DFT results

Within optB88-vdW, a sheet of PdSeO3 in P21/m (2 layers) is found to have an ionisation energy of 5.3 eV. orthorhombic HfSiZrTiO8 in Pmm2 was studied in MACE-MPA-0 (machine-learned potential), where its ω_max(Γ) of the simulation cell equals 1001 cm⁻¹.